Simulation summary

compound, symmetry, case, functional, remark, γ_surf [J/m^2]
MgCd₂S₃, No. 36, "(010) face, 10.6 Å thick layer", r2SCAN, -, 0.5
LaIr₂PdAl₄, No. 166, "(10-10) face, 4.9 Å thick layer", r2SCAN, -, 1.5
Ag₂SeO₄, No. 70, "(001) face, 6.3 Å thick layer", HSE06, -, 0.3
NbCoCuIn, No. 216, "(110) face, 10.8 Å thick layer", r²SCAN+rVV10, -, 2.1
Lu₂ZrO₅, No. 63, "(001) face, 16.1 Å thick layer", HISS+SOC, doubtful: it includes the strain energy of another functional's geometry, 1.5
Sc₂MnRh₃, No. 65, "(010) face, 19.7 Å thick layer", HSE06, doubtful: it includes the strain energy of another functional's geometry, 2.0
Pt₂GeBi, No. 57, "(010) face, 3.6 Å thick layer", r2SCAN, doubtful: it includes the strain energy of another functional's geometry, 0.7
YRh₂B₂C, No. 139, "(100) face, 3.7 Å thick layer", HSEsol, doubtful: it includes the strain energy of another functional's geometry, 2.1
Pd₈InAl₂, No. 12, "(100) face, 19.3 Å thick layer", HSE06, doubtful: it includes the strain energy of another functional's geometry, 1.6
SrGa₅, No. 191, "(11-20) face, 4.6 Å thick layer", HSE06, doubtful: it includes the strain energy of another functional's geometry, 0.6
HfZrCoAs, P21/m, "(100) surface, 9.9 Å film", rev-vdW-DF2, doubtful: it includes the strain energy of another functional's geometry, 1.7
PbSn4S5, I4, "(100) surface, 13.7 Å film", HSE06, -, 0.1
Sc₅PSe₄, No. 87, "(100) face, 4.3 Å thick layer", r2SCAN, -, 0.9
Zr3Ga3Al, C2/m, "(100) surface, 9.7 Å film", r2SCAN, -, 1.7
LaInO3, P63/mmc, "(10-10) surface, 13.2 Å film", r2SCAN, -, 0.8
VNiGe, No. 11, "(010) face, 10.1 Å thick layer", LDA, doubtful: it includes the strain energy of another functional's geometry, 2.4
NbPtGe, No. 11, "(010) face, 5.8 Å thick layer", r2SCAN, -, 2.0
Nb₈Fe, No. 69, "(001) face, 13.6 Å thick layer", HSEsol, doubtful: it includes the strain energy of another functional's geometry, 2.6
Co₄PdNi, No. 38, "(110) face, 5.4 Å thick layer", AM05, doubtful: it includes the strain energy of another functional's geometry, 2.9
Cs₂BaI₄, No. 12, "(010) face, 12.7 Å thick layer", PBEsol, -, 0.2
RuCrO4, Cmmm, "(100) surface, 12.6 Å film", MACE-MPA-0 (machine-learned potential), -, 1.5
fergusonite LaNbO4, C2/c, "(110) surface, 14.6 Å film", HSE06, -, 1.0
Fe2Al, P-3m1, "(0001) surface, 10.2 Å film", LDA, -, 3.2
Ti₅C₄O, No. 71, "(001) face, 7.6 Å thick layer", SevenNet-l3i5 (machine-learned potential), -, 3.2